Computed values

Task: estimate the LDA result for trigonal PdAg<sub>5</sub>Sn<sub>2</sub> [No. 156] (remark: doubtful: it includes the strain energy of another functional's geometry).
Answer: formation energy from the elements 0.1 eV per atom

Task: estimate the HSE06 result for monoclinic barium divanadate [No. 12].
Answer: formation energy from the elements -2.9 eV per atom

Q: What does PBEsol give for orthorhombic VNiPtSi<sub>3</sub> [No. 24]?
A: The formation energy from the elements is -0.4 eV per atom.

Q: What does PET-OMat-S (machine-learned potential) give for cubic KVCl<sub>6</sub> [No. 216]?
A: The formation energy from the elements is -1.4 eV per atom.